First-principles data

| formula | system | functional | remark | result |
|---|---|---|---|---|
| amorphous In-Ga-Zn oxide (In:Ga:Zn = 2:2:1) | O atom (bonded to 3 In and 1 Ga; 3.96 Å from the defect) at interstitial H (charge +1; as a hydroxyl; nearest metals In at 2.6 Å, In at 2.8 Å, In at 2.9 Å, In at 3.0 Å and Ga at 3.1 Å) | r²SCAN | not checked against measurements; a learned potential made the glass; without the cell's charged background, about 0.2 eV higher per unit of positive charge; with the core hole its sign may differ | initial-state chemical shift of the O 1s binding energy from its mean in the defect-free film 0.66 eV; defect-induced initial-state shift in the O 1s binding energy of the same atom 0.21 eV |
| amorphous InGaZnO4 of low density (4.75 g/cm³) | O atom (bonded to 2 In and 1 Ga; 2.82 Å from the defect) at an O vacancy (charge 0; the missing O was bonded to 2 Ga and 1 Zn; nearest metals Zn at 1.3 Å, Ga at 1.6 Å, Ga at 1.7 Å, Ga at 3.5 Å and In at 3.8 Å) | r²SCAN | not checked against measurements; a learned potential made the glass; with the core hole its sign may differ | initial-state chemical shift of the O 1s binding energy from its mean in the defect-free film -0.06 eV; defect-induced initial-state shift in the O 1s binding energy of the same atom 0.14 eV |
| amorphous In-Ga oxide (In:Ga = 1:1) | O atom (bonded to 3 In and 1 Ga; 3.00 Å from the defect) at an O vacancy (charge 0; the missing O was bonded to 1 In and 2 Ga; nearest metals Ga at 1.6 Å, In at 1.6 Å, Ga at 2.7 Å, Ga at 3.0 Å and In at 3.2 Å) | r²SCAN | not checked against measurements; a learned potential made the glass; with the core hole its sign may differ | initial-state chemical shift of the O 1s binding energy from its mean in the defect-free film 0.28 eV; defect-induced initial-state shift in the O 1s binding energy of the same atom -0.12 eV |
| a-In-Zn-O (cation ratio In:Zn = 1:3) | O atom (bonded to 1 In and 3 Zn; 2.13 Å from the defect) at interstitial H (charge -1; as a hydroxyl; nearest metals Zn at 2.4 Å, In at 2.5 Å, Zn at 2.6 Å, In at 2.6 Å and Zn at 2.8 Å) | r²SCAN | not checked against measurements; a learned potential made the glass; metals trap two of the electrons, and in HSE06 such forms are almost never as stable as charge +1; includes a lasting rearrangement of the glass; without the cell's charged background, about 0.2 eV higher per unit of positive charge; with the core hole its sign may differ | initial-state chemical shift of the O 1s binding energy from its mean in the defect-free film -0.13 eV; defect-induced initial-state shift in the O 1s binding energy of the same atom -0.43 eV |
| amorphous In-Ga-Zn oxide (In:Ga:Zn = 5:1:3) | O atom (bonded to 2 In, 1 Ga and 1 Zn; 2.83 Å from the defect) at an O vacancy holding two H (charge 0; as two H on metals; the missing O was bonded to 2 In and 1 Zn; nearest metals In at 2.1 Å, In at 2.1 Å, Zn at 2.2 Å, In at 3.2 Å and Zn at 3.2 Å) | r²SCAN | not checked against measurements; a learned potential made the glass; with the core hole its sign may differ | initial-state chemical shift of the O 1s binding energy from its mean in the defect-free film 0.67 eV; defect-induced initial-state shift in the O 1s binding energy of the same atom -0.05 eV |
| a-In-Ga-O (cation ratio In:Ga = 3:1) | O atom (bonded to 4 In; 2.78 Å from the defect) at interstitial H (charge -1; as H on metal; nearest metals In at 1.8 Å, In at 2.1 Å, In at 3.1 Å, In at 3.5 Å and In at 3.7 Å) | r²SCAN | not checked against measurements; a learned potential made the glass; usually not the lowest form at this charge; without the cell's charged background, about 0.2 eV higher per unit of positive charge; with the core hole its sign may differ | initial-state chemical shift of the O 1s binding energy from its mean in the defect-free film -0.36 eV; defect-induced initial-state shift in the O 1s binding energy of the same atom -0.29 eV |
| a-Ga-Zn-O (cation ratio Ga:Zn = 5:1) | O atom (bonded to 2 Ga and 1 Zn; 2.77 Å from the defect) at an O vacancy (charge 0; the missing O was bonded to 2 Ga and 2 Zn; nearest metals Zn at 1.6 Å, Ga at 1.6 Å, Zn at 2.2 Å, Ga at 2.3 Å and Ga at 3.2 Å) | r²SCAN | not checked against measurements; a learned potential made the glass; with the core hole its sign may differ | initial-state chemical shift of the O 1s binding energy from its mean in the defect-free film 0.37 eV; defect-induced initial-state shift in the O 1s binding energy of the same atom -0.03 eV |
| Ga2O3 in the amorphous phase | O atom (bonded to 3 Ga; to 4 Ga without the defect; 3.57 Å from the defect) at interstitial H (charge +1; as a hydroxyl; nearest metals Ga at 2.4 Å, Ga at 2.5 Å, Ga at 2.7 Å, Ga at 3.1 Å and Ga at 3.3 Å) | r²SCAN | not checked against measurements; a learned potential made the glass; includes a lasting rearrangement of the glass; without the cell's charged background, about 0.2 eV higher per unit of positive charge; with the core hole its sign may differ | initial-state chemical shift of the O 1s binding energy from its mean in the defect-free film 0.47 eV; defect-induced initial-state shift in the O 1s binding energy of the same atom 0.28 eV |
| amorphous In-Ga-Zn oxide (In:Ga:Zn = 3:1:2) | O atom (bonded to 2 In and 1 Ga; 2.83 Å from the defect) at an O vacancy (charge 0; the missing O was bonded to 1 In, 1 Ga and 2 Zn; nearest metals In at 1.4 Å, Zn at 1.8 Å, Zn at 2.6 Å, Ga at 3.0 Å and Ga at 3.6 Å) | r²SCAN | not checked against measurements; a learned potential made the glass; with the core hole its sign may differ | initial-state chemical shift of the O 1s binding energy from its mean in the defect-free film -0.35 eV; defect-induced initial-state shift in the O 1s binding energy of the same atom 0.03 eV |
| amorphous In-Ga-Zn oxide (In:Ga:Zn = 2:1:1) | O atom (bonded to 3 In and 1 Zn; 3.38 Å from the defect) at interstitial H (charge -1; as a hydroxyl; nearest metals Zn at 2.5 Å, Ga at 2.8 Å, In at 2.8 Å, In at 3.0 Å and In at 3.0 Å) | r²SCAN | not checked against measurements; a learned potential made the glass; it may ionize in a larger cell; metals trap two of the electrons, and in HSE06 such forms are almost never as stable as charge +1; without the cell's charged background, about 0.2 eV higher per unit of positive charge; with the core hole its sign may differ | initial-state chemical shift of the O 1s binding energy from its mean in the defect-free film -0.19 eV; defect-induced initial-state shift in the O 1s binding energy of the same atom -0.19 eV |
| amorphous 3:1:1 indium-gallium-zinc oxide | O atom (bonded to 3 In and 1 Ga; 3.61 Å from the defect) at an O vacancy holding one H (charge -1; as H on metal; the missing O was bonded to 3 In; nearest metals In at 1.8 Å, In at 1.9 Å, In at 2.1 Å, Ga at 3.5 Å and In at 3.7 Å) | r²SCAN | not checked against measurements; a learned potential made the glass; it may ionize in a larger cell; metals trap two of the electrons, and in HSE06 such forms are almost never as stable as charge +1; without the cell's charged background, about 0.2 eV higher per unit of positive charge; with the core hole its sign may differ | initial-state chemical shift of the O 1s binding energy from its mean in the defect-free film 0.13 eV; defect-induced initial-state shift in the O 1s binding energy of the same atom -0.17 eV |
| amorphous 1:1:4 indium-gallium-zinc oxide | O atom (neighbours Zn at 1.97 Å (which has 4 O), Zn at 1.99 Å (4 O), Zn at 2.01 Å (4 O), Zn at 2.03 Å (4 O)), quenched, defect-free, sample ID 3 | r²SCAN | not checked against measurements; a learned potential made the glass | initial-state chemical shift of the O 1s binding energy from its mean in the defect-free film -0.35 eV |